Simulation summary

monoclinic Sn₂Si₆C₇Ge (Cm), neutral C vacancy (site 4 of 7), 32-atom cell, μi = μi(pure element)
functional: HSE06
remark: doubtful: it includes the strain energy of another functional's geometry
formation enthalpy: 1.0 eV

orthorhombic NiTaP (Pnma), neutral Ta vacancy, 24-atom cell, μi = μi(pure element)
functional: SOGGA
remark: doubtful: it includes the strain energy of another functional's geometry
formation enthalpy: 2.0 eV